According to SevenNet-0 (machine-learned potential), Bi2O2Se (space group I4/mmm) (+0.8% biaxial strain in the (110) plane) has an elastic strain energy of 1.065 meV atom⁻¹ and a mean in-plane stress σ∥ (positive = tensile) of 1.105 GPa.

At the SevenNet-l3i5 (machine-learned potential) level, HfZr2TiO8 (space group I-4) (+0.5% biaxial strain in the (110) plane) shows an elastic strain energy of -0.486 meV atom⁻¹ and a mean in-plane stress σ∥ (positive = tensile) of -0.866 GPa.

At the rigid-ion Morse (force field) level, TiSi2O6 (space group C222) (+1.5% shear strain between [001] and [100]) shows an elastic strain energy of 0.157 meV atom⁻¹ and a shear stress τ of 0.215 GPa.

At the PBE+D3 level, cubic AlN (space group F-43m) (+0.8% biaxial strain in the (110) plane) shows an elastic strain energy of 1.889 meV atom⁻¹ and a mean in-plane stress σ∥ (positive = tensile) of 3.583 GPa.

At the GFN1-xTB (tight binding) level, In2GaN3 (space group P-3m1) (+0.75% biaxial strain in the (10-10) plane) shows an elastic strain energy of 0.951 meV atom⁻¹ and a mean in-plane stress σ∥ (positive = tensile) of 1.522 GPa.

According to DFT (LDA), a two-dimensional crystal of WTaTe4 (+1.5% biaxial strain in its plane) (remark: doubtful) has an elastic strain energy of 6.121 meV atom⁻¹.

According to PET-OMAD-S (machine-learned potential), ordered Mg0.5Zn0.5O (space group P4mm) (+1.5% uniaxial strain along [001]) has an elastic strain energy of 1.207 meV atom⁻¹ and a σ (uniaxial, tension positive) of 2.660 GPa.

According to PET-OMAD-S (machine-learned potential), Ca5CdO6 (space group Cm) (+1.5% uniaxial strain along [100]) has an elastic strain energy of 1.355 meV atom⁻¹ and a σ (uniaxial, tension positive) of 1.843 GPa.

According to MACE-MPA-0+D3(BJ) (machine-learned potential), KLaTi2O6 (space group Amm2) (+2% uniaxial strain along [001], other dimensions held) (remark: doubtful) has an elastic strain energy of 3.740 meV atom⁻¹ and a σ (uniaxial, tension positive) of 4.555 GPa.

According to PET-OMat-S (machine-learned potential), hcp Fe (space group P63/mmc) (+1.12% shear strain between [1-100] and [11-20]) has an elastic strain energy of 0.567 meV atom⁻¹ and a shear stress τ of 1.564 GPa.

According to rigid-ion Morse (force field), Mg4GeSiO8 (space group P3m1) (+1.5% biaxial strain in the (10-10) plane) has an elastic strain energy of 3.257 meV atom⁻¹ and a mean in-plane stress σ∥ (positive = tensile) of 3.105 GPa.

According to DFT (PBEsol), Ga5AlAs6 (space group R3) (+3.6% biaxial strain in the (0001) plane) has an elastic strain energy of 27.85 meV atom⁻¹ and a mean in-plane stress σ∥ (positive = tensile) of 5.089 GPa.

According to PET-OMat-S+D3(BJ) (machine-learned potential), W4Se5Te3 (space group P3m1) (-0.75% uniaxial strain along [1-100]) has an elastic strain energy of 0.550 meV atom⁻¹ and a σ (uniaxial, tension positive) of -1.123 GPa.

At the DFT (PBEsol) level, ScAlO3 (space group R3) (-1% biaxial strain in the (0001) plane) shows an elastic strain energy of 2.915 meV atom⁻¹ and a mean in-plane stress σ∥ (positive = tensile) of -4.545 GPa.

At the WC level, KCdSb (space group P4/nmm) (+3% biaxial strain in the (001) plane) (remark: doubtful) shows an elastic strain energy of 8.410 meV atom⁻¹.

At the LAK level, HgS (space group P63mc) (+3.38% shear strain between [11-20] and [1-100]) shows an elastic strain energy of 1.177 meV atom⁻¹ and a shear stress τ of 0.465 GPa.

At the DFT (PBEsol) level, InGaAl4N6 (space group Cm) (-2.25% uniaxial strain along [010], other dimensions held) shows an elastic strain energy of 6.383 meV atom⁻¹ and a σ (uniaxial, tension positive) of -7.924 GPa.

At the PET-MAD-S 1.6 (machine-learned potential) level, Ga2Al2GeO8 (space group C2/m) (+0.5% uniaxial strain along [010]) shows an elastic strain energy of 0.183 meV atom⁻¹ and a σ (uniaxial, tension positive) of 1.329 GPa.

At the DFT (PBE) level, AlIn3O6 (space group R3) (-1% biaxial strain in the (10-10) plane) shows an elastic strain energy of 2.174 meV atom⁻¹ and a mean in-plane stress σ∥ (positive = tensile) of -2.674 GPa.

At the SevenNet-0 (machine-learned potential) level, Ga2Al3P3As2 (space group Cm) (-4.5% biaxial strain in the (100) plane, other dimensions held) shows an elastic strain energy of 54.33 meV atom⁻¹ and a mean in-plane stress σ∥ (positive = tensile) of -9.658 GPa.

According to SevenNet-l3i5 (machine-learned potential), Ta2TiCo9 (space group P-3m1) (+1.2% uniaxial strain along [0001]) has an elastic strain energy of 1.298 meV atom⁻¹ and a σ (uniaxial, tension positive) of 2.851 GPa.

At the DFT (PBEsol) level, InGa2AlO6 (space group R3) (+1.5% uniaxial strain along [0001]) shows an elastic strain energy of 1.654 meV atom⁻¹ and a σ (uniaxial, tension positive) of 3.800 GPa.

At the PET-OMAD-S+D3(BJ) (machine-learned potential) level, Ca2TiGeN4 (space group I-4) (-3% uniaxial strain along [100]) shows an elastic strain energy of -4.085 meV atom⁻¹ and a σ (uniaxial, tension positive) of -3.810 GPa.

According to SevenNet-0 (machine-learned potential), SnGeSi2O8 (space group Imm2) (-2% biaxial strain in the (010) plane) has an elastic strain energy of 15.89 meV atom⁻¹ and a mean in-plane stress σ∥ (positive = tensile) of -13.84 GPa.

According to DFT (PBEsol), ordered Ge0.375Si0.625 (space group Amm2) (-2.4% uniaxial strain along [010]) has an elastic strain energy of 5.833 meV atom⁻¹ and a σ (uniaxial, tension positive) of -3.712 GPa.

According to PET-MAD-S 1.6 (machine-learned potential), PdPtGeSi (space group Pm) (-3% biaxial strain in the (100) plane) has an elastic strain energy of 18.77 meV atom⁻¹ and a mean in-plane stress σ∥ (positive = tensile) of -6.517 GPa.

At the DFT (PBE) level, ordered Si0.5Sn0.5 (space group C2/c) (+0.5% biaxial strain in the (001) plane) shows an elastic strain energy of 0.416 meV atom⁻¹ and a mean in-plane stress σ∥ (positive = tensile) of 0.484 GPa.

At the SevenNet-0 (machine-learned potential) level, defect chalcopyrite CdGa2Te4 (+1.5% uniaxial strain along [001]) shows an elastic strain energy of 0.439 meV atom⁻¹ and a σ (uniaxial, tension positive) of 0.282 GPa.

At the DFT (PBEsol) level, Ga4PAsSb2 (space group Pm) (-2.4% uniaxial strain along [100]) shows an elastic strain energy of 2.988 meV atom⁻¹ and a σ (uniaxial, tension positive) of -1.542 GPa.

According to MACE-MPA-0 (machine-learned potential), C14 Laves phase Be2Cr (-1.6% biaxial strain in the (10-10) plane) has an elastic strain energy of 4.931 meV atom⁻¹ and a mean in-plane stress σ∥ (positive = tensile) of -5.629 GPa.

According to MACE-MPA-0+D3(BJ) (machine-learned potential), a two-dimensional crystal of Hf3SnSe2S6 (+0.75% biaxial strain in its plane) has an elastic strain energy of 1.210 meV atom⁻¹ and an average in-plane stress σ2D (+ tensile, − compressive) of 0.632 N/m.

At the DFT (PBEsol) level, Ca2OsH6 (space group Fm-3m) (-1% biaxial strain in the (110) plane) shows an elastic strain energy of 1.275 meV atom⁻¹ and a mean in-plane stress σ∥ (positive = tensile) of -1.402 GPa.